First-principles data

At the scalar-relativistic ωB97M-V level, a neutral Be atom interacting with a neutral Ti atom in vacuum (zero of energy at infinitely separated atoms, lowest electronic state obtained) (remark: not checked against measurements) shows a V(r = 0.07 Å) of 11171.1 eV, a V(r = 0.1 Å) of 6605.1 eV, a V(r = 0.125 Å) of 4653.8 eV, a V(r = 0.15 Å) of 3451.2 eV, a V(r = 0.2 Å) of 2072.5 eV and a V(r = 0.25 Å) of 1321.9 eV.
According to scalar-relativistic r²SCAN, an isolated pair of neutral Co and Rh atoms (lowest electronic state found, relative to the separate atoms) (remark: not checked against measurements; r2SCAN's free Co atom has a configuration that isn't the lowest in CCSD(T)) has a V(r = 0.9 Å) of 182.3 eV, a V(r = 1 Å) of 109.2 eV, a V(r = 1.1 Å) of 65.48 eV, a V(r = 1.2 Å) of 38.85 eV, a V(r = 1.3 Å) of 22.46 eV and a V(r = 1.4 Å) of 12.39 eV.
At the scalar-relativistic LDA level, a neutral Tl atom interacting with a neutral Bi atom in vacuum (zero of energy at infinitely separated atoms, lowest electronic state obtained) (remark: not checked against measurements; lacks spin-orbit coupling, which matters here) shows a V(r = 2 Å) of 3.629 eV, a V(r = 2.2 Å) of 0.232 eV, a V(r = 2.4 Å) of -1.217 eV and a V(r = 2.6 Å) of -1.877 eV.
At the scalar-relativistic ωB97M-V level, an isolated pair of neutral Co and Ni atoms (lowest electronic state found, relative to the separate atoms) (remark: not checked against measurements) shows a V(r = 0.6 Å) of 606.4 eV, a V(r = 0.7 Å) of 337.7 eV, a V(r = 0.8 Å) of 198.4 eV, a V(r = 0.9 Å) of 119.6 eV, a V(r = 1 Å) of 71.41 eV and a V(r = 1.1 Å) of 42.21 eV.
According to scalar-relativistic r²SCAN, a neutral B atom interacting with a neutral Ta atom in vacuum (zero of energy at infinitely separated atoms, lowest electronic state obtained) (remark: not checked against measurements; lacks spin-orbit coupling, which matters here) has a V(r = 0.7 Å) of 185.5 eV, a V(r = 0.8 Å) of 109.2 eV, a V(r = 0.9 Å) of 64.62 eV, a V(r = 1 Å) of 38.49 eV, a V(r = 1.1 Å) of 22.68 eV and a V(r = 1.2 Å) of 12.94 eV.
According to scalar-relativistic PBE0, a neutral Cl atom interacting with a neutral Lu atom in vacuum (zero of energy at infinitely separated atoms, lowest electronic state obtained) (remark: not checked against measurements) has a V(r = 0.7 Å) of 524.9 eV, a V(r = 0.8 Å) of 323.5 eV, a V(r = 0.9 Å) of 201.9 eV, a V(r = 1 Å) of 127.5 eV, a V(r = 1.1 Å) of 82.52 eV and a V(r = 1.2 Å) of 54.45 eV.
At the scalar-relativistic PBE0 level, an isolated pair of neutral Ta and Tl atoms (lowest electronic state found, relative to the separate atoms) (remark: not checked against measurements; lacks spin-orbit coupling, which matters here) shows a V(r = 1.2 Å) of 137.4 eV, a V(r = 1.3 Å) of 90.60 eV, a V(r = 1.4 Å) of 60.29 eV, a V(r = 1.5 Å) of 40.29 eV, a V(r = 1.6 Å) of 26.93 eV and a V(r = 1.8 Å) of 11.81 eV.
At the scalar-relativistic PBE0 level, a neutral C atom interacting with a neutral N atom in vacuum (zero of energy at infinitely separated atoms, lowest electronic state obtained) (remark: not checked against measurements) shows a V(r = 0.6 Å) of 67.46 eV, a V(r = 0.7 Å) of 30.09 eV, a V(r = 0.8 Å) of 9.775 eV, a V(r = 0.9 Å) of -0.724 eV and a V(r = 1 Å) of -5.676 eV.
According to scalar-relativistic r²SCAN, an isolated pair of neutral Ni and Cd atoms (lowest electronic state found, relative to the separate atoms) (remark: not checked against measurements) has a V(r = 2.2 Å) of -0.342 eV and a V(r = 2.4 Å) of -0.655 eV.
According to scalar-relativistic Hartree-Fock, a neutral Na atom interacting with a neutral Ag atom in vacuum (zero of energy at infinitely separated atoms, lowest electronic state obtained) (remark: not checked against measurements) has a V(r = 1.1 Å) of 59.75 eV, a V(r = 1.2 Å) of 38.60 eV, a V(r = 1.3 Å) of 25.07 eV, a V(r = 1.4 Å) of 16.42 eV, a V(r = 1.5 Å) of 10.87 eV and a V(r = 1.6 Å) of 7.250 eV.
According to scalar-relativistic CCSD(T), a neutral Na atom interacting with a neutral Bi atom in vacuum (zero of energy at infinitely separated atoms, lowest electronic state obtained) (remark: not checked against measurements; less sure, as one determinant describes the pair poorly) has a V(r = 0.8 Å) of 298.5 eV.
At the scalar-relativistic Hartree-Fock level, an isolated pair of neutral Y and Pb atoms (lowest electronic state found, relative to the separate atoms) (remark: not checked against measurements; lacks spin-orbit coupling, which matters here) shows a V(r = 1.8 Å) of 15.05 eV, a V(r = 2 Å) of 7.236 eV, a V(r = 2.2 Å) of 3.458 eV, a V(r = 2.4 Å) of 0.884 eV and a V(r = 2.6 Å) of -0.499 eV.
At the scalar-relativistic MP2 level, a neutral Xe atom interacting with a neutral Pt atom in vacuum (zero of energy at infinitely separated atoms, lowest electronic state obtained) (remark: not checked against measurements; lacks spin-orbit coupling, which matters here) shows a V(r = 2 Å) of 1.624 eV, a V(r = 2.2 Å) of -0.505 eV and a V(r = 2.4 Å) of -0.990 eV.
According to scalar-relativistic CCSD(T), a neutral Be atom interacting with a neutral Ta atom in vacuum (zero of energy at infinitely separated atoms, lowest electronic state obtained) (remark: not checked against measurements; lacks spin-orbit coupling, which matters here) has a V(r = 0.7 Å) of 157.6 eV, a V(r = 0.8 Å) of 96.21 eV, a V(r = 0.9 Å) of 59.18 eV, a V(r = 1 Å) of 36.77 eV, a V(r = 1.1 Å) of 23.35 eV and a V(r = 1.2 Å) of 15.34 eV.
At the scalar-relativistic r²SCAN level, a neutral Zr atom interacting with a neutral Cs atom in vacuum (zero of energy at infinitely separated atoms, lowest electronic state obtained) (remark: not checked against measurements; r2SCAN's free Zr atom has a configuration that isn't the lowest in CCSD(T)) shows a V(r = 3 Å) of -0.485 eV.
According to scalar-relativistic r²SCAN, a neutral Rb atom interacting with a neutral Tl atom in vacuum (zero of energy at infinitely separated atoms, lowest electronic state obtained) (remark: not checked against measurements) has a V(r = 0.35 Å) of 10200.4 eV, a V(r = 0.4 Å) of 7044.9 eV, a V(r = 0.45 Å) of 4957.9 eV, a V(r = 0.5 Å) of 3531.7 eV, a V(r = 0.6 Å) of 1921.1 eV and a V(r = 0.7 Å) of 1129.2 eV.
According to scalar-relativistic ωB97M-V, an isolated pair of neutral Hf and Os atoms (lowest electronic state found, relative to the separate atoms) (remark: not checked against measurements; lacks spin-orbit coupling, which matters here) has a V(r = 1.8 Å) of -1.237 eV and a V(r = 2 Å) of -3.299 eV.
At the scalar-relativistic LDA level, a neutral Ca atom interacting with a neutral Co atom in vacuum (zero of energy at infinitely separated atoms, lowest electronic state obtained) (remark: not checked against measurements) shows a V(r = 1.1 Å) of 31.31 eV, a V(r = 1.2 Å) of 16.85 eV, a V(r = 1.3 Å) of 8.015 eV, a V(r = 1.4 Å) of 2.858 eV, a V(r = 1.5 Å) of 0.036 eV and a V(r = 1.6 Å) of -1.361 eV.
According to scalar-relativistic Hartree-Fock, an isolated pair of neutral Ne and Ir atoms (lowest electronic state found, relative to the separate atoms) (remark: not checked against measurements; lacks spin-orbit coupling, which matters here) has a V(r = 1.5 Å) of 9.882 eV, a V(r = 1.6 Å) of 6.756 eV, a V(r = 1.8 Å) of 3.428 eV, a V(r = 2 Å) of 1.817 eV, a V(r = 2.2 Å) of 1.060 eV and a V(r = 2.4 Å) of 0.668 eV.
At the scalar-relativistic r²SCAN level, a neutral N atom interacting with a neutral Ar atom in vacuum (zero of energy at infinitely separated atoms, lowest electronic state obtained) (remark: not checked against measurements) shows a V(r = 1.4 Å) of 5.086 eV, a V(r = 1.5 Å) of 4.014 eV, a V(r = 1.6 Å) of 3.393 eV, a V(r = 1.8 Å) of 2.854 eV, a V(r = 2 Å) of 1.520 eV and a V(r = 2.2 Å) of 0.773 eV.
At the scalar-relativistic LDA level, a neutral Ca atom interacting with a neutral Cu atom in vacuum (zero of energy at infinitely separated atoms, lowest electronic state obtained) (remark: not checked against measurements) shows a V(r = 1.1 Å) of 44.05 eV, a V(r = 1.2 Å) of 27.23 eV, a V(r = 1.3 Å) of 16.64 eV, a V(r = 1.4 Å) of 10.08 eV, a V(r = 1.5 Å) of 5.976 eV and a V(r = 1.6 Å) of 3.283 eV.
At the scalar-relativistic r²SCAN level, a neutral Si atom interacting with a neutral Zn atom in vacuum (zero of energy at infinitely separated atoms, lowest electronic state obtained) (remark: not checked against measurements) shows a V(r = 0.2 Å) of 8018.1 eV, a V(r = 0.25 Å) of 5037.0 eV, a V(r = 0.3 Å) of 3292.3 eV, a V(r = 0.35 Å) of 2224.6 eV, a V(r = 0.4 Å) of 1545.1 eV and a V(r = 0.45 Å) of 1107.4 eV.
At the scalar-relativistic Hartree-Fock level, a neutral Li atom interacting with a neutral Pb atom in vacuum (zero of energy at infinitely separated atoms, lowest electronic state obtained) (remark: not checked against measurements; lacks spin-orbit coupling, which matters here) shows a V(r = 2.2 Å) of -0.455 eV.
At the scalar-relativistic LDA level, a neutral F atom interacting with a neutral Os atom in vacuum (zero of energy at infinitely separated atoms, lowest electronic state obtained) (remark: not checked against measurements; lacks spin-orbit coupling, which matters here) shows a V(r = 1.4 Å) of 0.259 eV, a V(r = 1.5 Å) of -3.085 eV and a V(r = 1.6 Å) of -4.788 eV.